Calculated properties

compound & symmetry & system & functional & V/N [Å3/atom] \\
\hline
intermetallic Re$_{3}$Fe$_{3}$Pt$_{2}$ & Amm2 & -3% uniaxial strain along [001] & PET-OMat-S (machine-learned potential) & 13 \\
MoSeTe & R3m & - & SevenNet-0+D3(BJ) (machine-learned potential) & 22 \\
indium gallium aluminum antimonide (InGaAlSb$_{3}$) & P3m1 & - & DFT (PBEsol) & 31 \\
In$_{6}$Ga$_{2}$Te$_{7}$S & Amm2 & +1% uniaxial strain along [100] & PET-OMat-S (machine-learned potential) & 32 \\
sodium zinc chromium oxide (Na$_{2}$ZnCr$_{2}$O$_{6}$) & Fdd2 & - & PBE+U & 15 \\
CoFe$_{2}$O$_{4}$ (cobalt ferrite) & Fd-3m & at 10 GPa & rigid-ion Morse (force field) & 10 \\
gallium aluminum oxide (Ga$_{3}$AlO$_{6}$) & Cm & at 3 GPa & GFN1-xTB (tight binding) & 11 \\
TlGeI$_{3}$ & Cmcm & - & DFT (PBE) & 38 \\